Calculated properties

Formula; Symmetry; Method; ρ [g/cm3]; Formation energy with respect to competing phases [meV/atom]; E_coh [eV per atom]; N(E_F) [per eV per atom]
YTiP; P4/nmm; r²SCAN; 4.90; 22; 5.30; 0.52